DFT results

Na₃FeO₄ (C2/m) by r2SCAN+U (remark: the magnetic order is undecided) -> maximum on-site magnetic moment 2.84 μB, magnetization 0.45 T, abs((N_↑ − N_↓)/(N_↑ + N_↓)) at E_F 40 %, ferromagnetic stabilization energy relative to the lowest competing magnetic order -0.3 meV per magnetic atom
MnP-type MoAs by GGA-PBE -> density 8.64 g cm⁻³, E_compound − E_competing phases 51 meV atom⁻¹, cohesion energy 4.87 eV atom⁻¹, DOS at the Fermi level 0.58 per eV per atom
LaMg₂Pd (Cmcm) by r2SCAN+rVV10 -> cell volume per atom 23.5 Å3/atom
Li₃TcO₅ (P1̄), (001) surface by HSE06, with the vacuum from r2SCAN+rVV10 -> IP (HSE06) 8.33 eV, EA (HSE06) 5.58 eV
Ga₂SbP (I4̄2d) by r2SCAN+rVV10 -> cell volume per atom 23.9 Å3/atom
BaCu₂ (P6/mmm), (101̄2) surface by GGA-PBE -> specific surface energy 0.62 J m⁻²
ZnGe₅AsF (Imma) by r²SCAN -> E_f -0.51 eV atom⁻¹
BAs, doped with 10^18.87 cm⁻³ Be, grown at 900 °C with anion share 0.33 by VASP (PBEsol with hybrid band edges) -> log10 p (cm^-3) 18.87, acceptor ionization energy 0.0474 eV, dopant supersaturation -0.166 eV
GaSb structure under an imposed strain of +2% by golden rule with model ε(q) on k·p from HSE with spin-orbit coupling, exact exchange interpolated by composition -> common logarithm of the Auger coefficient for the direct ehh process -27.78 cm⁶/s
GaSb:Zn ([Zn] = 10^20.21 cm⁻³, growth temperature 700 °C, anion share 0.3) by VASP (PBEsol) -> log10 p (cm^-3) 20.21, acceptor ionization energy 0.0105 eV, common logarithm of the compensating charge per cubic centimetre 16.06, dopant supersaturation -0.308 eV
SrSnS₂ (P2₁/c) by r2SCAN+rVV10 -> E_f -1.48 eV atom⁻¹
Sr3BeO3Te (P63/mmc) by r²SCAN -> density 4.16 g cm⁻³, E_compound − E_competing phases 64 meV atom⁻¹, cohesion energy 5.18 eV atom⁻¹